AlN, C<sub>N</sub>–V<sub>N</sub> pair, charge +3, spin 1/2, about Cs symmetry, nucleus: Al with 3 N at 1.88 to 1.89 Å and 1 C at 1.93 Å, 1.93 Å from the atom with the most spin; DD-PBE0 on HSE06 geometries; aluminum-27 nuclear quadrupole coupling eQV_zz/h -3.78 MHz; local spin population from Voronoi analysis 0.003 electrons
alpha-Al<sub>2</sub>O<sub>3</sub>, C<sub>Al</sub>–O<sub>i</sub> pair, charge +2, spin 1/2, about C1 symmetry, nucleus: Al with 6 O at 1.85 to 1.99 Å, 1.86 Å from the atom with the most spin; PBEsol on HSE06 geometries; aluminum-27 nuclear quadrupole coupling eQV_zz/h 3.09 MHz; local spin population from Voronoi analysis -0.001 electrons